Computed values

crystal	system	theory	remark	ground-state q_Bader(Mo) [e]	Bader charge on core-ionised Mo, counting the hole's positive charge [e]
bare Mo(110)	surface Mo atom (bonded to 10 Mo, and to Mo of the adsorbate; level with the adsorbate-free surface's top heavy atom) beside reacted MoF6 (split into F4Mo (on Mo) and 2 × F (on Mo)), coverage 0.89 per nm²	r2SCAN on r2SCAN+rVV10 geometries	other products may be lower	0.06	-0.42